When Ca2Pt2InGa3 [Cm] is calculated with r2SCAN, the Im ε_inter at ħω = 3 eV is 11 and the Im ε_inter at ħω = 5 eV is 5.2.

When BaYPuO6 [P-31c] is calculated with r2SCAN+U, the abs(m_spin) on Pu (SOC) is 1.13 Bohr magnetons and the total spin moment (SOC included) is 0.96 μB per formula unit.